{"formula": "non-crystalline Si3N4 functionalized with NH2 at 4.3 groups/nm² and NH at 4.3 groups/nm²", "case": "surface N atom (bonded to N and 2 Si; 3.0 Å below the adsorbate-free surface's top heavy atom) beside reacted F2 (split into 2 × F (on Si)), θ = 0.86 nm⁻²", "xc": "r2SCAN on r2SCAN+rVV10 geometries", "remark": "one small patch, and a learned potential made the glass; the surface is metastable, as it has a lower form; other products may be lower", "ground-state q_Bader(N) [e]": -1.54, "QTAIM charge of N in the presence of the core hole, including the hole's charge [e]": -1.23}
{"formula": "wurtzite GaN", "sg": "P63mc", "case": "B on Ga's site next to a vacancy of N, charge +1", "xc": "r²SCAN", "remark": "the vacancy's electrons may be shared out unevenly", "average Bader charge of 3 N atoms 2.0 Å from the defect center [e]": -1.83, "average Bader charge of 3 Ga atoms 2.6 Å from the defect center [e]": 1.21, "average Bader charge of 3 N atoms 3.3 Å from the defect center [e]": -1.59, "average Bader charge of 2 N atoms 3.4 Å from the defect center [e]": -1.59, "average Bader charge of 3 Ga atoms 3.8 Å from the defect center [e]": 1.61, "Bader effective charge of an individual N atom at a distance of 4.0 Å from the defect center [e]": -1.62}
{"formula": "amorphous SiO2 surface at a coverage of 4.1 OH per nm²", "case": "N atom (in C6H16N, which has no bond to the surface; bonded to H and 3 C; donating an H bond to O) of reacted NEt3 (turned into C6H16N (with H from the slab, with no bond to the surface)), θ = 0.69 nm⁻²", "xc": "r2SCAN on r2SCAN+rVV10 geometries", "remark": "one small patch, and a learned potential made the glass; the surface is metastable, as it has a lower form; other products may be lower", "ground-state q_Bader(N) [e]": -1.14, "QTAIM charge of N in the presence of the core hole, including the hole's charge [e]": -1.17, "screening electrons gained by the adsorbate with the core hole (Bader count, which overstates charge transfer)": 0.11}
{"formula": "clean NiAl(110)", "case": "N atom (bonded to N and O, and to Ni of the surface) of intact adsorbed N2O, θ = 1.08 nm⁻²", "xc": "r2SCAN on r2SCAN+rVV10 geometries", "remark": "at best metastable, as a reacted form is lower", "ground-state q_Bader(N) [e]": 0.08, "QTAIM charge of N in the presence of the core hole, including the hole's charge [e]": -0.30, "screening electrons gained by the adsorbate with the core hole (Bader count, which overstates charge transfer)": 0.94}
{"formula": "hydroxylated α-Al2O3(0001), with 15.3 bridging OH per nm²", "case": "N atom (bonded to H, and to O of the surface; accepting 2 H bonds from O) of intact adsorbed NH, coverage 0.73 per nm²", "xc": "r2SCAN on r2SCAN+rVV10 geometries", "remark": "at best metastable, as a reacted form is lower", "ground-state q_Bader(N) [e]": -0.72}
{"formula": "Al2O3 (amorphous) contacted on both sides by TaN(001)", "case": "N atom (bonded to 5 Ta at 2.18 to 2.29 Å; in the electrode's outer plane) in a stack", "xc": "r²SCAN", "remark": "one small model of the interface; the stack has a lower, rebuilt form", "q_Bader(N) in the ground state [e]": -1.77}
{"formula": "added nitrogen atom in amorphous Ta2N", "case": "in one cell, at the highest saddle of the easiest endless path, with nearby atoms Ta 2.00, Ta 2.03, Ta 2.18, Ta 2.22, Ta 2.54 Å away", "xc": "r²SCAN", "remark": "a learned potential made the glass", "AIM charge of N [e]": -1.64, "estimated partial volume per N atom [Å3]": 11.1, "max. host atom displacement (Ta moves most) [Å]": 0.74}
{"formula": "H-covered Ru(0001) (θ = 1 ML, fcc sites)", "case": "N atom (in C10H31N5Ta, which has no bond to the surface; bonded to H, 2 C and Ta) of reacted Ta(NMe2)5 (turned into C10H31N5Ta (with H from the slab, with no bond to the surface)), θ = 0.99 nm⁻²", "xc": "r2SCAN on r2SCAN+rVV10 geometries", "remark": "other products may be lower; the hole is probably overscreened in this small cell; a charge-transfer final state, so the main line may lie higher", "QTAIM charge of N in the presence of the core hole, including the hole's charge [e]": -1.21, "screening electrons gained by the adsorbate with the core hole (Bader count, which overstates charge transfer)": 0.57}
{"formula": "B4 ZnO", "case": "Li_i-N_O, charge 0, atom: N with 1 Li at 1.93 Å and 4 Zn at 1.94 to 1.96 Å, part of the defect", "xc": "r²SCAN", "N Bader charge q (ground state) [e]": -1.55}
{"formula": "bare TiN(100)", "case": "N atom (bonded to 2 H, and to Ti of the surface) of intact adsorbed NH2, coverage 0.86 per nm²", "xc": "r2SCAN on r2SCAN+rVV10 geometries", "remark": "the hole is probably overscreened in this small cell", "QTAIM charge of N in the presence of the core hole, including the hole's charge [e]": -1.35, "screening electrons gained by the adsorbate with the core hole (Bader count, which overstates charge transfer)": 0.46}
{"formula": "clean GaAs(110)", "case": "N atom (bonded to 2 C, and to Ga of the surface) of intact adsorbed pyridine, θ = 0.74 nm⁻²", "xc": "r2SCAN on r2SCAN+rVV10 geometries", "remark": "less sure, as electrons probably drifted into a level that the hole pulls down", "QTAIM charge of N in the presence of the core hole, including the hole's charge [e]": -1.25, "screening electrons gained by the adsorbate with the core hole (Bader count, which overstates charge transfer)": 0.46}
{"formula": "clean m-ZrO2(-111)", "case": "N atom (in C6H18N3Zr; bonded to 2 C and Zr, and to Zr of the surface; N-C 1.46 to 1.47 Å, N-Zr 2.22 Å, N-surface Zr 2.37 Å) of reacted Zr(NMe2)4 (split into C6H18N3Zr (on O and Zr) and C2H6N (on Zr)), θ = 0.75 nm⁻²", "xc": "r2SCAN on r2SCAN+rVV10 geometries", "remark": "other products may be lower", "ground-state q_Bader(N) [e]": -1.34, "QTAIM charge of N in the presence of the core hole, including the hole's charge [e]": -1.23, "screening electrons gained by the adsorbate with the core hole (Bader count, which overstates charge transfer)": 0.25}
{"formula": "unpassivated silicon (100) in the p(2×2) tilted-dimer structure", "case": "N atom (bonded to N and C, and to Si of the surface) of intact adsorbed benzotriazole, θ = 0.85 nm⁻²", "xc": "r2SCAN on r2SCAN+rVV10 geometries", "ground-state q_Bader(N) [e]": -1.00}
{"formula": "Mo(110), with half a layer of O in threefold hollows (2×1)", "case": "N atom (in C2H6N; bonded to 2 C, and to 2 Mo of the surface) of reacted ZrCp(NMe2)3 (split into C9H17N2Zr (on Mo and O) and C2H6N (on Mo)), coverage 0.89 per nm²", "xc": "r2SCAN on r2SCAN+rVV10 geometries", "remark": "other products may be lower", "ground-state q_Bader(N) [e]": -1.18, "QTAIM charge of N in the presence of the core hole, including the hole's charge [e]": -1.18, "screening electrons gained by the adsorbate with the core hole (Bader count, which overstates charge transfer)": 0.62}
{"formula": "hydroxylated anatase TiO2(001), with 4.7 terminal OH per nm²", "case": "N atom (in C4H12N2Ti; bonded to 2 C and Ti, and to Ti of the surface) of the adsorbed product of the step O-H* + O-Ti(NMe2)3* → (O)2Ti(NMe2)2* + HNMe2 (earlier: Ti(NMe2)4 binds at O-H and loses NMe2 as HNMe2), coverage 0.78 per nm²", "xc": "r2SCAN on r2SCAN+rVV10 geometries", "remark": "the real surface's full reconstruction is left out; the product may have lower forms", "ground-state q_Bader(N) [e]": -1.23, "QTAIM charge of N in the presence of the core hole, including the hole's charge [e]": -1.20, "screening electrons gained by the adsorbate with the core hole (Bader count, which overstates charge transfer)": 0.32}
{"formula": "wurtzite AlN", "sg": "P63mc", "case": "Mg on Al's site next to interstitial H, charge 0", "xc": "r²SCAN", "Bader effective charge of an individual N atom at a distance of 3.4 Å from the defect center [e]": -2.39, "average Bader charge of 3 Al atoms 3.9 Å from the defect center [e]": 2.40}
{"formula": "added nitrogen atom in amorphous Ti37Al27C36", "case": "in one cell, at the most stable site, with nearby atoms Al 1.95, Ti 2.04, Ti 2.07, Ti 2.16, Ti 2.23, Ti 2.50 Å away", "xc": "r²SCAN", "remark": "a learned potential made the glass", "AIM charge of N [e]": -1.96, "estimated partial volume per N atom [Å3]": 2.8, "max. host atom displacement (C moves most) [Å]": 1.19}
{"formula": "adsorbate-free Cu (111) facet", "case": "N atom (bonded to H, N and C) of intact adsorbed benzotriazole, θ = 1.14 nm⁻²", "xc": "r2SCAN on r2SCAN+rVV10 geometries", "ground-state q_Bader(N) [e]": -0.87, "QTAIM charge of N in the presence of the core hole, including the hole's charge [e]": -1.01, "screening electrons gained by the adsorbate with the core hole (Bader count, which overstates charge transfer)": 0.92}
{"formula": "adsorbate-free Co (0001) facet", "case": "N atom (in H5NSi3; bonded to 3 Si, and to Co of the surface) of reacted trisilylamine (split into H8NSi3 (on Co) and H (on Co)), θ = 1.19 nm⁻²", "xc": "r2SCAN on r2SCAN+rVV10 geometries", "remark": "other products may be lower", "ground-state q_Bader(N) [e]": -2.22, "QTAIM charge of N in the presence of the core hole, including the hole's charge [e]": -1.74, "screening electrons gained by the adsorbate with the core hole (Bader count, which overstates charge transfer)": 0.94}
{"formula": "HfZrO4", "sg": "Pc", "case": "Mg on Hf's site next to N on O's site, polar orthorhombic phase, Hf and Zr in alternate (001) planes, charge +3, on the O site with 2 Hf at 2.04 to 2.13 Å and 1 Zr at 2.17 Å, atom: N with 2 O at 1.27 to 1.28 Å, 1 Hf at 2.37 Å and 1 Mg at 2.44 Å, part of the defect", "xc": "r²SCAN", "N Bader charge q (ground state) [e]": 0.44}
{"formula": "CuAl2", "sg": "I4/mcm", "case": "N_i center, theta-phase crystal structure, 96 atomic sites per supercell", "xc": "r²SCAN", "remark": "leaves out electrons at density maxima between the atoms", "partial charge on nitrogen from Bader analysis [e]": -2.41}
{"formula": "clean RuAl(110)", "case": "N atom (bonded to 2 C and Ti; N-C 1.45 Å, N-Ti 1.99 Å) of intact adsorbed Ti(NMe2)4, θ = 1.00 nm⁻²", "xc": "r2SCAN on r2SCAN+rVV10 geometries", "remark": "the hole is probably overscreened in this small cell; a charge-transfer final state, so the main line may lie higher", "QTAIM charge of N in the presence of the core hole, including the hole's charge [e]": -1.17, "screening electrons gained by the adsorbate with the core hole (Bader count, which overstates charge transfer)": 0.73}
{"formula": "clean a-InGaZnO4 slab", "case": "N atom (bonded to 2 C and Hf) of intact adsorbed HfCp(NMe2)3, θ = 0.86 nm⁻²", "xc": "r2SCAN on r2SCAN+rVV10 geometries", "remark": "one small patch, and a learned potential made the glass", "ground-state q_Bader(N) [e]": -1.26, "QTAIM charge of N in the presence of the core hole, including the hole's charge [e]": -1.20, "screening electrons gained by the adsorbate with the core hole (Bader count, which overstates charge transfer)": 0.17}
{"formula": "amorphous HfO2 surface at a coverage of 6.7 OH per nm²", "case": "N atom (in C8H25HfN4; bonded to 2 C and Hf, and to Hf of the surface) of reacted Hf(NMe2)4 (turned into C8H25HfN4 (with H from the slab, on Hf and O)), θ = 0.84 nm⁻²", "xc": "r2SCAN on r2SCAN+rVV10 geometries", "remark": "one small patch, and a learned potential made the glass; other products may be lower", "ground-state q_Bader(N) [e]": -1.29, "QTAIM charge of N in the presence of the core hole, including the hole's charge [e]": -1.20, "screening electrons gained by the adsorbate with the core hole (Bader count, which overstates charge transfer)": 0.17}